Calculated properties

## InGaNAs in P3m1, under biaxial strain of -1% in the (11-20) plane
MACE-MPA-0 (machine-learned potential) results
V/N: 19 A^3/atom